monoclinic Zr2N2O (space group C2/m) by DFT-PBEsol -> calculated widest gap near the Fermi level 1.528 eV, calculated gap between filled and empty levels 1.528 eV
trigonal ZrPtS3Se (space group P3m1), neutral Zr on the Pt site (ZrPt), 24-atom cell by HSE06+D3 -> calculated widest gap near the Fermi level 1.081 eV, calculated gap between filled and empty levels 1.081 eV
YAlO3 (space group Pnma), In substituting for Al, 25% In by DFT-r2SCAN -> calculated widest gap near the Fermi level 5.665 eV, calculated gap between filled and empty levels 5.665 eV
rhombohedral Sr3MoO6 (space group R-3), La incorporated on the Sr sublattice (LaSr), 1 in 12 by DFT-HSE06 -> calculated widest gap near the Fermi level 2.492 eV, calculated gap between filled and empty levels 1.464 eV, net spin moment of the cell 1 μB, largest spin moment on one atom 0.580 μB
monoclinic In2Ga2PAs3 (space group Pm), Mg incorporated on the Ga sublattice (MgGa) (next to 3 As and 1 P), 12.5% Mg by DFT-HSE06 -> calculated widest gap near the Fermi level 0.839 eV, calculated gap between filled and empty levels 0.000 eV
Ta3V3O13 (space group Cm), S substituting for O (site 12 of 13), 1 in 26 by DFT-HSE06 (remark: doubtful: the cells may differ in a second way, such as a distortion that only some of them made, so their differences needn't come from the stated change) -> calculated widest gap near the Fermi level 2.229 eV, calculated gap between filled and empty levels 2.229 eV
orthorhombic HfTiGe2O8 (space group Imm2), neutral Ti on the Ge site (TiGe) (site 2 of 2), 24-atom cell by DFT-r2SCAN -> calculated widest gap near the Fermi level 2.288 eV, calculated gap between filled and empty levels 2.288 eV
Ga5Al3P2As6 (space group Pm), neutral As-on-P antisite (next to 1 Al and 3 Ga), 32-atom cell by r²SCAN0 -> calculated widest gap near the Fermi level 2.790 eV, calculated gap between filled and empty levels 2.790 eV
monoclinic Hf3PtSe8 (space group C2/m) by GW (G0W0 from r²SCAN) -> calculated widest gap near the Fermi level 1.002 eV, calculated gap between filled and empty levels 1.002 eV
Zn8S4Se3Te (space group Pmm2), neutral Zn vacancy (site 4 of 5), 32-atom cell by RS-DDH (remark: doubtful: the moment doesn't fit the electron count, so bands are partly filled on this k-mesh) -> calculated widest gap near the Fermi level 1.724 eV, calculated gap between filled and empty levels 0.000 eV, net spin moment of the cell 1 μB, largest spin moment on one atom 0.309 μB
trigonal Mg3Cd2ZnS6 (space group P3m1), Ga incorporated on the Zn sublattice (GaZn), 1 in 4 by DD-RSH-CAM (remark: doubtful: the run may have ended in a false, metastable or unconverged electronic or spin state) -> calculated widest gap near the Fermi level 1.969 eV, net spin moment of the cell 0.000 μB, largest spin moment on one atom 0.000 μB
monoclinic AgAuS2 (space group P21/c), Se incorporated on the S sublattice (SeS) (3-fold site), 12.5% Se by evGW@r²SCAN (remark: doubtful: the k-points may have missed a band edge, or a crossing of bands) -> calculated widest gap near the Fermi level 1.417 eV, calculated gap between filled and empty levels 1.417 eV